Calculated properties

Formula & Space group & Case & Method & Result \\
\hline
CdZrO3 & Pm-3m & - & GGA-PBEsol & volume 13.7 A^3/atom \\
Li6CSe & P-6m2 & - & r²SCAN & crystal density 2.101 g/cm³; mean nearest-neighbour (NN) spacing 2.171 Å \\
HgMgSeTe & Pmm2 & - & GGA-PBE & volume 32.0 A^3/atom \\
As3Sb & Pm & at 2 GPa & DFT-LDA & lowest zone-centre optic mode frequency (negative when imaginary) 63.91 cm⁻¹ \\
Zr$_2$TiN & P6$_3$/mmc, #194 & - & GGA-PBEsol & volume 16.4 A^3/atom \\
LiAgCl$_2$ & R-3m, #166 & under uniaxial strain of -3% in the [0001] direction, other dimensions fixed & GGA-PBE & m$_e$* 0.39 m0 \\
CsCl-type RuTi & - & - & SCAN & near-Fermi-level density of states (DOS, window half-width ≈ 0.2 eV) 0.210 states/eV per atom; average v$_F$ 7.526 10⁵ m/s \\
Mg$_3$Zn$_5$O$_8$ & P3m1, #156 & - & rigid-ion Morse (force field) & volume 11.8 A^3/atom \\